Within PBEsol, tetragonal Cu3Ge (I4/mmm) is found to have a G-modulus of 49 GPa and a Young's modulus of 132 GPa.